Computed values

## CuPTe3 (space group Cmc21), on the lattice of CuAsTe3
LDA results
density of electronic states g(E) within roughly 0.2 eV on either side of the Fermi level: 0.128 states/eV per atom

## Ru3Rh (space group Pmm2, No. 25)
r²SCAN results
density of electronic states g(E) within roughly 0.2 eV on either side of the Fermi level: 0.866 states/eV per atom
avg. Fermi velocity v_F: 5.225 10⁵ m/s

## Ni3InSn3 (space group Cm, No. 8), on the lattice of Ni3PdSn3
LDA results
density of electronic states g(E) within roughly 0.2 eV on either side of the Fermi level: 0.422 states/eV per atom

## LuPt5As (space group P4/mmm, No. 123)
GGA-PBEsol results
density of electronic states g(E) within roughly 0.2 eV on either side of the Fermi level: 0.249 states/eV per atom
shear modulus (VRH average): 73.85 GPa
VRH-averaged elastic modulus E: 198.2 GPa
elastic stiffness c11: 290.3 GPa
elastic stiffness c12: 185.8 GPa
elastic stiffness c13: 156.2 GPa

## VGe2 (space group P6222, No. 180)
GGA-PBEsol results
density of electronic states g(E) within roughly 0.2 eV on either side of the Fermi level: 0.641 states/eV per atom
total energy with respect to the MoSi2 structure type: -42.00 meV per atom

## Rh4Ir2In2BC (space group I4/mmm, No. 139)
vdW-DF-C09 results
density of electronic states g(E) within roughly 0.2 eV on either side of the Fermi level: 0.523 states/eV per atom

## NiCo2Ir2ZnGa2 (space group P4mm, No. 99)
optB88-vdW results
density of electronic states g(E) within roughly 0.2 eV on either side of the Fermi level: 0.581 states/eV per atom
spin polarisation of the electronic states near the Fermi level: -37.10 %
largest local spin magnetic moment μ_spin: 0.851 μB

## MnFe3PtNi3 (space group P-4m2, No. 115)
GGA-PBEsol results
density of electronic states g(E) within roughly 0.2 eV on either side of the Fermi level: 0.925 states/eV per atom
spin polarisation of the electronic states near the Fermi level: 19.34 %
largest local spin magnetic moment μ_spin: 2.653 μB

## Mn5Pd (space group Amm2, No. 38), on the lattice of Mn5Co
v2-sregTM results
density of electronic states g(E) within roughly 0.2 eV on either side of the Fermi level: 1.139 states/eV per atom

## FeSi2 (space group Fm-3m, No. 225)
r²SCAN results
density of electronic states g(E) within roughly 0.2 eV on either side of the Fermi level: 0.844 states/eV per atom
avg. Fermi velocity v_F: 4.270 10⁵ m/s

## Sc4SnBiTe2 (space group P2/m, No. 10)
HSE results
density of electronic states g(E) within roughly 0.2 eV on either side of the Fermi level: 0.284 states/eV per atom

## NbZr2Te3SSe2 (space group Cm)
optPBE-vdW results
density of electronic states g(E) within roughly 0.2 eV on either side of the Fermi level: 0.475 states/eV per atom

## RhIn3 (space group Cmcm, No. 63)
optB88-vdW results
density of electronic states g(E) within roughly 0.2 eV on either side of the Fermi level: 0.357 states/eV per atom

## InLaAu2Zn2 (space group C2/m, No. 12)
r2SCAN+SOC results
density of electronic states g(E) within roughly 0.2 eV on either side of the Fermi level: 0.486 states/eV per atom

## CaIrO3 (space group P6322, No. 182)
r2SCAN+SOC results
density of electronic states g(E) within roughly 0.2 eV on either side of the Fermi level: 0.346 states/eV per atom

## MnPt6In (space group P4/mmm, No. 123)
WC results
density of electronic states g(E) within roughly 0.2 eV on either side of the Fermi level: 0.799 states/eV per atom
spin polarisation of the electronic states near the Fermi level: 14.01 %
largest local spin magnetic moment μ_spin: 3.603 μB

## FeNi3 (space group I4/mmm, No. 139), on the lattice of FePd3
HSE results
density of electronic states g(E) within roughly 0.2 eV on either side of the Fermi level: 0.334 states/eV per atom
spin polarisation of the electronic states near the Fermi level: -28.42 %
largest local spin magnetic moment μ_spin: 3.584 μB
experiment: unstrained FeNi3 (Pm-3m): ordered moment = 3 μB (for Fe, ordered alloy, approximate value, neutron scattering)

## TiMo4 (space group I4/m)
r²SCAN results
density of electronic states g(E) within roughly 0.2 eV on either side of the Fermi level: 0.597 states/eV per atom

## Rh5Cu3 (space group Cmmm, No. 65)
GAM results
density of electronic states g(E) within roughly 0.2 eV on either side of the Fermi level: 1.478 states/eV per atom

## Zr2PdMn3Al2 (space group P3m1, No. 156), -0.8% biaxial strain in the (10-10) plane
GGA-PBEsol results
density of electronic states g(E) within roughly 0.2 eV on either side of the Fermi level: 1.052 states/eV per atom
spin polarisation of the electronic states near the Fermi level: -26.90 %
largest local spin magnetic moment μ_spin: 2.844 μB
E_strain: 1.027 meV per atom
average in-plane stress (tensile positive): -1.284 GPa

## Fe5Ge2 (space group C2/m, No. 12), spins ferromagnetic
MS-PBEl results
density of electronic states g(E) within roughly 0.2 eV on either side of the Fermi level: 0.591 states/eV per atom
spin polarisation of the electronic states near the Fermi level: -40.12 %
largest local spin magnetic moment μ_spin: 2.557 μB

## Cu4ReTe3Se (space group Cm, No. 8)
SOGGA11 results
density of electronic states g(E) within roughly 0.2 eV on either side of the Fermi level: 0.821 states/eV per atom

## CoGaAl (space group P42/mmc, No. 131), +1% uniaxial strain along [001]
TM results
density of electronic states g(E) within roughly 0.2 eV on either side of the Fermi level: 0.509 states/eV per atom
E_strain: 2.219 meV per atom
axial stress under uniaxial loading (tensile positive): 3.048 GPa

## MnP-type WP (space group Pnma)
HSE results
density of electronic states g(E) within roughly 0.2 eV on either side of the Fermi level: 0.280 states/eV per atom
shear modulus (VRH average): 140.9 GPa
VRH-averaged elastic modulus E: 355.7 GPa
Poisson's ratio (Voigt–Reuss–Hill average): 0.262
speed of sound (longitudinal, polycrystalline): 5.927 km/s
polycrystalline shear wave velocity: 3.365 km/s

## La2W (space group I4/mmm, No. 139)
HSE03 results
density of electronic states g(E) within roughly 0.2 eV on either side of the Fermi level: 1.100 states/eV per atom
avg. Fermi velocity v_F: 3.652 10⁵ m/s

## MoRh (space group P4/mmm)
LAK results
density of electronic states g(E) within roughly 0.2 eV on either side of the Fermi level: 0.477 states/eV per atom
avg. Fermi velocity v_F: 7.727 10⁵ m/s

## Sr2IrPt3In4 (space group P-4m2, No. 115), at 3 GPa
LDA results
density of electronic states g(E) within roughly 0.2 eV on either side of the Fermi level: 0.488 states/eV per atom

## BeSnGe2P4 (space group I-4)
GGA-PBEsol results
density of electronic states g(E) within roughly 0.2 eV on either side of the Fermi level: 0.514 states/eV per atom

## RaCrSeO6 (space group P312, No. 149), at 6 GPa
r²SCAN results
density of electronic states g(E) within roughly 0.2 eV on either side of the Fermi level: 0.463 states/eV per atom
spin polarisation of the electronic states near the Fermi level: 100 %
largest local spin magnetic moment μ_spin: 2.075 μB

## Hf2Re3Fe (space group R-3m, No. 166), on the lattice of Hf2Mn3Fe
optPBE-vdW results
density of electronic states g(E) within roughly 0.2 eV on either side of the Fermi level: 1.038 states/eV per atom
spin polarisation of the electronic states near the Fermi level: -5.36 %
largest local spin magnetic moment μ_spin: 1.258 μB

## Ti2CrIr2NiGa2 (space group P-4m2, No. 115)
r²SCAN results
remark: doubtful
density of electronic states g(E) within roughly 0.2 eV on either side of the Fermi level: 0.474 states/eV per atom
spin polarisation of the electronic states near the Fermi level: -5.48 %
shear modulus (VRH average): 60.27 GPa
VRH-averaged elastic modulus E: 164.1 GPa
elastic stiffness c11: 328.6 GPa
elastic stiffness c12: 76.75 GPa

## Ca3CoO (space group Pm-3m, No. 221)
r2SCAN+SOC results
density of electronic states g(E) within roughly 0.2 eV on either side of the Fermi level: 0.470 states/eV per atom
largest local spin magnetic moment μ_spin: 1.843 μB
largest single-atom μ_orb (magnitude): 0.077 μB